Simulation summary

- HCO adsorbed on the Rh(211) surface precovered with 5.6 × 10^14 Cl atoms/cm², slab area 1.07 × 10⁻¹⁴ cm² per cell: rev-vdW-DF2 shortest C–Rh bond length between adsorbate and surface 2.07 angstrom, shortest O–Rh bond length between adsorbate and surface 2.09 angstrom, d(C–H) in the adsorbate 1.11 angstrom, d(C–O) in the adsorbate 1.29 angstrom